Calculated properties

[DFT (LDA)] t-hafnium(IV) oxide, neutral Hf self-interstitial, in-plane strain: +2.25% biaxial, plane: (001), cell size: 24 atoms, μ_Hf at the Hf-rich limit (remark: doubtful): E_form = 3.0 eV
[DFT-PBEsol] PbFe2TiO6 [R3], neutral Fe vacancy (site 1 of 2), relative to the pure elements, supercell of 40 atoms: E_form = 2.8 eV
[DFT (r2SCAN)] beta-Ga2Se3 [Cc], neutral Ga interstitial, 30-atom cell, Se-rich: E_form = 4.0 eV
[SevenNet-l3i5+D3(BJ) (machine-learned potential)] InGa5P6 [P1], neutral Ga vacancy (site 4 of 5), 24-atom cell, from the pure elements: E_form = 3.3 eV
[PET-MAD-S 1.6 (machine-learned potential)] TiTaAl6 [P4/mmm], neutral Al vacancy (next to 8 Al and 4 Ta), relative to the pure elements, supercell of 32 atoms: E_form = 2.2 eV
[SevenNet-0 (machine-learned potential)] TaNbAsP [Imm2], neutral Ta-on-Nb antisite, relative to the pure elements, supercell of 36 atoms: E_form = 0.2 eV
[DFT-PBEsol] Li2TaNbO6 [R3], neutral Ta vacancy, relative to the pure elements, supercell of 40 atoms: E_form = 18.3 eV
[r²SCAN+rVV10] BiSb3Se2Te4 [Cm], neutral Bi-on-Sb antisite (site 2 of 3), relative to the pure elements, supercell of 30 atoms (remark: doubtful: it includes the strain energy of another functional's geometry): E_form = -0.3 eV
[DFT-PBE] Ga2PAs [Cm], neutral P vacancy (site 1 of 2), 32-atom cell, from the pure elements: E_form = 3.2 eV
[DFT-PBE] ZrTiN2 [R-3m], neutral H interstitial, 32-atom cell, from the pure elements: E_form = 1.7 eV
[BLYP] ordered CoGe0.25Si0.75 [R3], neutral Co-on-Ge antisite, relative to the pure elements, supercell of 32 atoms (remark: doubtful: it includes the strain energy of another functional's geometry): E_form = 0.1 eV
[PBE+D3(BJ)] H2Al2SO3, neutral S vacancy in a sheet, relative to the pure elements, supercell of 32 atoms (remark: doubtful: it includes the strain energy of another functional's geometry): E_form = 0.5 eV
[PET-OMat-S (machine-learned potential)] AgCu7O4 [P2/m], neutral Cu vacancy (site 2 of 4), 24-atom cell, from the pure elements: E_form = 0.6 eV
[SevenNet-0 (machine-learned potential)] Te [Pm-3m], neutral Te vacancy, 32-atom cell, from the pure elements: E_form = 0.2 eV; vs observed: Te (P3121): vacancy formation energy 0.8 eV (single crystal, approximate, from quenched-in acceptor concentration attributed to vacancies, quenching)
[DFT-PBE] ordered Sn0.75Ge0.25O2 [Cmmm], neutral O vacancy (site 1 of 3), relative to the pure elements, supercell of 24 atoms: E_form = 3.8 eV
[PBEsol+D3] ordered Ge0.5Si0.5O2 [P2/c], neutral Ge vacancy, relative to the pure elements, supercell of 24 atoms (remark: doubtful: it includes the strain energy of another functional's geometry): E_form = 11.0 eV
[PBE+rVV10L] Al3InP2Sb2 [P1], neutral P-on-Sb antisite (next to 4 Al), 32-atom cell, from the pure elements (remark: doubtful: it includes the strain energy of another functional's geometry): E_form = -0.5 eV
[DFT-PBE] HfZrTi2O8 [Pm], neutral O vacancy (site 5 of 8), 24-atom cell, from the pure elements: E_form = 5.1 eV
[SevenNet-l3i5 (machine-learned potential)] β-Ge3N4 [P63/m], neutral N vacancy (site 1 of 2), 28-atom cell, N-rich: E_form = 2.1 eV
[DFT-PBE] Li2AgSn [F-43m], neutral Ag vacancy, relative to the pure elements, supercell of 32 atoms: E_form = 1.1 eV
[DFT (LDA)] willemite-II trisilicon tetranitride [I-43d], neutral N vacancy, 28-atom supercell, N-rich conditions (remark: doubtful: it includes the strain energy of another functional's geometry): E_form = 6.0 eV
[SevenNet-l3i5 (machine-learned potential)] Ge7Si [Cmm2], neutral O interstitial, 32-atom cell, Ge-rich: E_form = -1.7 eV
[PET-MAD-S 1.6 (machine-learned potential)] Ta2N [P-31m], neutral N vacancy (site 1 of 2), 27-atom cell, N-rich: E_form = 3.2 eV
[DFT (r2SCAN)] Ta3AlC2 [P63/mmc], neutral C-on-Al antisite, relative to the pure elements, supercell of 48 atoms: E_form = 5.2 eV